Calculated properties

Within PET-OMat-S (machine-learned potential), BaSrMg2SiGe (space group Imm2) is found to have a shear modulus (Hill average) of 26.43 GPa, a Young's modulus (Hill average) of 63.48 GPa, a highest zone-centre vibration of the computed cell of 275.0 cm⁻¹, an energy of mixing from BaSrMg2Si2 and BaSrMg2Ge2 in the P4mm structure of 0.644 meV/atom, a Poisson's ratio (Hill average) of 0.201 and a longitudinal speed of sound in a polycrystal of 4.350 km/s.

Ba₃Br₅Cl (space group #38) was studied in GGA-PBEsol, where its shear modulus (Hill average) equals 10.69 GPa, its Young's modulus (Hill average) equals 28.91 GPa, its highest zone-centre vibration of the computed cell equals 145.1 cm⁻¹, its energy of mixing from BaBr2 and BaCl2 in the P-62m structure equals 20.31 meV/atom, its Poisson's ratio (Hill average) equals 0.352 and its longitudinal speed of sound in a polycrystal equals 3.095 km/s.

Within MACE-MPA-0 (machine-learned potential), HLuOSe (space group #11) is found to have a shear modulus (Hill average) of 27.10 GPa, a Young's modulus (Hill average) of 70.57 GPa, a Poisson's ratio (Hill average) of 0.302, a longitudinal speed of sound in a polycrystal of 3.683 km/s, a transverse speed of sound in a polycrystal of 1.962 km/s and an elastic Debye temperature of 259.1 K.

Within PET-OMAD-S (machine-learned potential), HNaTe (space group #5) is found to have a shear modulus (Hill average) of 2.20 GPa, a Young's modulus (Hill average) of 6.11 GPa, a Poisson's ratio (Hill average) of 0.386, a longitudinal speed of sound in a polycrystal of 2.051 km/s, a transverse speed of sound in a polycrystal of 0.883 km/s and an elastic Debye temperature of 95.92 K.

LaPd2In (space group R-3m) was studied in PET-OMAD-S (machine-learned potential), where its shear modulus (Hill average) equals 23.98 GPa, its Young's modulus (Hill average) equals 64.75 GPa, its elastic constant C11 equals 126.1 GPa, its elastic constant C12 equals 71.85 GPa, its elastic constant C13 equals 46.39 GPa and its elastic constant C33 equals 88.21 GPa.

Within MACE-MPA-0 (machine-learned potential), FeCuB2 (space group Imm2) is found to have a shear modulus (Hill average) of 59.84 GPa, a Young's modulus (Hill average) of 158.7 GPa, a Poisson's ratio (Hill average) of 0.326, a longitudinal speed of sound in a polycrystal of 6.087 km/s, a transverse speed of sound in a polycrystal of 3.094 km/s and an elastic Debye temperature of 489.7 K.

Within PET-OMat-S+D3(BJ) (machine-learned potential), BaNb₂O₆ (space group #55) is found to have a shear modulus (Hill average) of 56.17 GPa, a Young's modulus (Hill average) of 145.2 GPa, a Poisson's ratio (Hill average) of 0.293, a longitudinal speed of sound in a polycrystal of 5.947 km/s, a transverse speed of sound in a polycrystal of 3.218 km/s and an elastic Debye temperature of 440.9 K.

Ca₂I₆Mn (space group #162) was studied in rVV10, where its shear modulus (Hill average) equals 8.55 GPa, its Young's modulus (Hill average) equals 22.04 GPa, its elastic constant C11 equals 36.85 GPa, its elastic constant C12 equals 11.56 GPa, its elastic constant C13 equals 9.59 GPa and its elastic constant C33 equals 24.72 GPa.

Within GGA-PBEsol, Pb5Se4Te (space group R-3m) is found to have a shear modulus (Hill average) of 29.50 GPa, a Young's modulus (Hill average) of 74.36 GPa, an elastic constant C11 of 89.58 GPa, an elastic constant C12 of 25.63 GPa and an elastic constant C13 of 40.39 GPa.

BiF₆HgLi (space group #143) was studied in SevenNet-l3i5 (machine-learned potential), where its shear modulus (Hill average) equals 20.95 GPa, its Young's modulus (Hill average) equals 55.30 GPa, its elastic constant C11 equals 75.25 GPa, its elastic constant C12 equals 39.09 GPa, its elastic constant C13 equals 38.41 GPa and its elastic constant C33 equals 78.09 GPa.

Ga₄Pd₃Y (space group #123) was studied in PET-OMat-S (machine-learned potential), where its shear modulus (Hill average) equals 11.44 GPa, its Young's modulus (Hill average) equals 32.98 GPa, its elastic constant C11 equals 97.89 GPa, its elastic constant C12 equals 91.08 GPa, its elastic constant C13 equals 91.64 GPa and its elastic constant C33 equals 111.9 GPa.

Al₅PtTi (space group #123) was studied in SevenNet-0 (machine-learned potential), where its shear modulus (Hill average) equals 19.01 GPa, its Young's modulus (Hill average) equals 53.91 GPa, its elastic constant C11 equals 150.7 GPa, its elastic constant C12 equals 72.45 GPa, its elastic constant C13 equals 100.2 GPa and its elastic constant C33 equals 137.9 GPa.